When CaMnCr4Se8 in F-43m (-0.5% uniaxial strain along [111]) is calculated with PBEsol, the wavenumber of the lowest-lying optical phonon at the Brillouin zone centre (negative if imaginary) is 73.06 cm⁻¹. We ran PET-OMat-S (machine-learned potential) on trigonal Mn2BaP2 in P-3m1 and found that its wavenumber of the lowest-lying optical phonon at the Brillouin zone centre (negative if imaginary) is 100.3 cm⁻¹. When GaB3N4 in Pm (on the lattice of ScB3N4) is calculated with r2SCAN, the wavenumber of the lowest-lying optical phonon at the Brillouin zone centre (negative if imaginary) is 204.4 cm⁻¹. We ran HSE06 on orthorhombic Ga3V2Ti in Cmmm (-2.4% [010] uniaxial strain) and found that its wavenumber of the lowest-lying optical phonon at the Brillouin zone centre (negative if imaginary) is 172.4 cm⁻¹.